Simulation summary

Crystal & Method & Remark & Calculated Tauc gap [eV] & Refractive index at 633 nm \\
\hline
amorphous Zr70Y21Hf9 oxide & r2SCAN with HSE06's shift & a learned potential made the glass & 5.13 & 2.138 \\
amorphous Si$_{0.49}$B$_{0.21}$Al$_{0.15}$Zn$_{0.15}$O$_{1.67}$ & r2SCAN with HSE06's shift & a learned potential made the glass & 5.66 & 1.535 \\